triclinic NiSm6Br10 in P-1, No. 2 by r2SCAN+rVV10 (remark: 4f levels left out) -> E_above_hull 0.0 meV per atom, density ρ 5.41 g cm⁻³
tetragonal Al4Pt3IrCa2 in P-4m2, No. 115 by r2SCAN meta-GGA -> shortest Ir–Al bond length 2.47 angstrom, shortest Pt–Al bond length 2.47 angstrom, shortest Ca–Al bond length 3.22 angstrom
triclinic NbNiLaBaO6 in P1, No. 1 by r2SCAN+U -> elastic constant C44 81.9 GPa, elastic constant C55 81.7 GPa, elastic constant C66 65.2 GPa, elastic constant C14 -0.6 GPa, elastic constant C15 0.9 GPa, elastic constant C16 5.1 GPa
rhombohedral In3Se4 in R-3m, No. 166 by r2SCAN+rVV10 -> B0 41 GPa
triclinic Zn2Zr13 in P-1, No. 2 by r2SCAN meta-GGA -> ħω_p 1.84 eV, Fermi-surface rms average of vF 1.89 ×10⁵ m/s, electrical resistivity times electron MFP 29.3 ×10⁻¹⁶ Ω m², smallest principal plasma frequency 1.69 eV, maximum plasma frequency 2.01 eV, product of bulk resistivity and mean free path (ρ0λ) along the optimal axis 25.6 ×10⁻¹⁶ Ω m²
CaCuSb in P63/mmc by r2SCAN meta-GGA -> interband imaginary permittivity ε″ at 3 eV 11, interband imaginary permittivity ε″ at 5 eV 6.8
monoclinic Ga2Mg2SrN4 in Cm, No. 8 by r2SCAN shifted to the HSE06 gap -> refractive index in the long-wavelength limit 2.25, high-frequency dielectric constant ε∞ 5.07, n at 589 nm 2.35, double refraction at long wavelengths 0.032, Δn(589 nm) 0.038, Abbe coefficient 15
SrPt6Al12 in R-3m by r2SCAN meta-GGA -> shortest Pt–Al bond length 2.51 angstrom, shortest Sr–Al bond length 3.26 angstrom